compound; symmetry; theory; result
CaRb3As2O6; P-3m1; r²SCAN; "average Bader charge of Rb 0.84 e; average Bader charge of Ca 1.64 e; average Bader charge of As 1.78 e; average Bader charge of O -1.29 e"
WCsBr6; C2/c; r²SCAN+U+rVV10; "distance to the convex hull 3 meV/atom; volumetric mass density 5.13 g/cm^3"